NbNiPt₂ (#59) by HSE06 → theoretical energy gap 0.00 eV
LaPdZnGe2 (I-4m2), +2% biaxial strain in the (110) plane, other dimensions held by r2SCAN → lowest optical phonon frequency at Γ (imaginary shown as negative) 21.99 cm^-1